First-principles data

The (010) surface of La3In2 (space group Immm) (3.7 Å film) was studied in mBEEF, where its density of states within about 0.2 eV of the Fermi level equals 1.835 states/eV per atom.

Within r2SCAN+D3(BJ)-ATM, YZr₅In₆ (space group Immm) is found to have a density of states within about 0.4 eV of the Fermi level of 0.661 states/eV per atom.

Antimony at a substitutional site in Ni (on 1 of 27 sublattice sites) was studied in hybrid DFT (HSE06) (remark: doubtful: the cells may be in different spin or electronic states, so their differences needn't come from the stated change), where its substitution energy equals -2.9 eV.

A neutral native sodium interstitial in KNaTeBr₆ (space group P312) (27-atom supercell, elemental reference states) was studied in DFT (r2SCAN), where its formation energy equals -1.8 eV.